Calculated properties

We ran B3LYP on bütschliite K2Ca(CO3)2 and found that its E_form is -2.2 eV per atom.
When orthorhombic CrOCl (space group Pmmn) is calculated with PBE0, the E_form is -1.9 eV per atom. Experiment gives CrOCl (Pmmn) a formation enthalpy of -2.01 eV/atom.